Computed values

NaCa3Mn8Si8 in P4/mmm, #123 by r2SCAN => ρ 3.81 g/cm³, decomposition energy (negative if stable) 31 meV per atom, cohesive energy 3.93 eV per atom, N(E_F) 0.27 per eV per atom
ScGaTe2Se in Cmc21, #36 by r2SCAN+rVV10 => ρ 5.15 g/cm³, decomposition energy (negative if stable) 41 meV per atom, cohesive energy 4.04 eV per atom